Calculated properties

crystal & symmetry & theory & result \\
\hline
HfSe5 & Cmcm & r²SCAN+rVV10 & interband ε2 (3 eV) 5.0; interband ε2 (5 eV) 8.4 \\
Y$_{6}$C$_{2}$TeS$_{3}$ & No. 12 & r2SCAN & interband ε2 (0.5 eV) 14; interband ε2 (0.75 eV) 7.2; interband ε2 (1 eV) 8.6; interband ε2 (1.25 eV) 6.7; interband ε2 (1.5 eV) 3.4; interband ε2 (2 eV) 4.8 \\
VNi$_{9}$Sn$_{2}$ & No. 123 & r2SCAN & interband ε2 (3 eV) 12; interband ε2 (5 eV) 7.1 \\
AgSn$_{2}$SbTe$_{4}$ & No. 10 & r²SCAN+rVV10 & interband ε2 (0.5 eV) 66; interband ε2 (0.75 eV) 76; interband ε2 (1 eV) 80; interband ε2 (1.25 eV) 64; interband ε2 (1.5 eV) 40; interband ε2 (2 eV) 25 \\
Sr$_{3}$CaSi$_{8}$ & No. 155 & r2SCAN & interband ε2 (3 eV) 23; interband ε2 (5 eV) 9.3 \\
Pd$_{12}$GaSn$_{3}$ & No. 123 & r2SCAN & interband ε2 (0.5 eV) 27; interband ε2 (0.75 eV) 30; interband ε2 (1 eV) 33; interband ε2 (1.25 eV) 48; interband ε2 (1.5 eV) 52; interband ε2 (2 eV) 32 \\
Sr2MgNi3Ge4 & P-4m2 & r2SCAN & interband ε2 (0.5 eV) 67; interband ε2 (0.75 eV) 37; interband ε2 (1 eV) 26; interband ε2 (1.25 eV) 21; interband ε2 (1.5 eV) 15; interband ε2 (2 eV) 9.7 \\
Ca$_{2}$AgZn$_{2}$P$_{3}$ & No. 194 & r2SCAN & interband ε2 (3 eV) 18; interband ε2 (5 eV) 9.0 \\
Y$_{8}$Pt$_{3}$Se$_{4}$S & No. 166 & r2SCAN & interband ε2 (0.5 eV) 54; interband ε2 (0.75 eV) 23; interband ε2 (1 eV) 12; interband ε2 (1.25 eV) 8.4; interband ε2 (1.5 eV) 6.0; interband ε2 (2 eV) 4.1 \\
La$_{3}$Zn$_{3}$Al & No. 12 & r2SCAN & interband ε2 (0.5 eV) 78; interband ε2 (0.75 eV) 61; interband ε2 (1 eV) 41; interband ε2 (1.25 eV) 35; interband ε2 (1.5 eV) 29; interband ε2 (2 eV) 22 \\
Mn3B4 & Immm & r2SCAN & interband ε2 (3 eV) 12; interband ε2 (5 eV) 8.8 \\
La2Mg2Zn15 & R-3m & r2SCAN & interband ε2 (3 eV) 13; interband ε2 (5 eV) 5.4 \\
LaAgSn$_{2}$ & No. 63 & r2SCAN & interband ε2 (3 eV) 14; interband ε2 (5 eV) 7.0 \\
CaAu6Al & P4/mmm & r2SCAN & interband ε2 (0.5 eV) 76; interband ε2 (0.75 eV) 67; interband ε2 (1 eV) 59; interband ε2 (1.25 eV) 29; interband ε2 (1.5 eV) 19; interband ε2 (2 eV) 9.3 \\
Zr$_{2}$MoZn & No. 123 & r2SCAN & interband ε2 (3 eV) 26; interband ε2 (5 eV) 10 \\
TbAgSn & No. 186 & r2SCAN & interband ε2 (3 eV) 13; interband ε2 (5 eV) 8.6 \\
Zr$_{2}$TcPd & No. 225 & r2SCAN & interband ε2 (0.5 eV) 34; interband ε2 (0.75 eV) 31; interband ε2 (1 eV) 39; interband ε2 (1.25 eV) 44; interband ε2 (1.5 eV) 30; interband ε2 (2 eV) 22 \\
Hf$_{4}$Ni$_{2}$AsP & No. 6 & r2SCAN & interband ε2 (0.5 eV) 56; interband ε2 (0.75 eV) 49; interband ε2 (1 eV) 34; interband ε2 (1.25 eV) 22; interband ε2 (1.5 eV) 16; interband ε2 (2 eV) 14 \\
Sc$_{2}$Nb$_{3}$Si$_{4}$ & No. 14 & r2SCAN & interband ε2 (3 eV) 14; interband ε2 (5 eV) 9.5 \\
TaMo2Cr & P4mm & r2SCAN & interband ε2 (3 eV) 24; interband ε2 (5 eV) 16 \\
La2Rh3CuGa4 & P-4m2 & r2SCAN & interband ε2 (0.5 eV) 80; interband ε2 (0.75 eV) 47; interband ε2 (1 eV) 41; interband ε2 (1.25 eV) 25; interband ε2 (1.5 eV) 17; interband ε2 (2 eV) 18 \\
Hf$_{2}$Pt$_{3}$ & No. 63 & r2SCAN & interband ε2 (0.5 eV) 45; interband ε2 (0.75 eV) 26; interband ε2 (1 eV) 19; interband ε2 (1.25 eV) 20; interband ε2 (1.5 eV) 13; interband ε2 (2 eV) 8.3 \\
CuAu$_{4}$ & No. 12 & r2SCAN & interband ε2 (0.5 eV) 51; interband ε2 (0.75 eV) 13; interband ε2 (1 eV) 5.0; interband ε2 (1.25 eV) 2.5; interband ε2 (1.5 eV) 1.5; interband ε2 (2 eV) 5.3 \\
Co$_{2}$NiSi$_{2}$ & No. 51 & r2SCAN & interband ε2 (3 eV) 9.9; interband ε2 (5 eV) 9.3 \\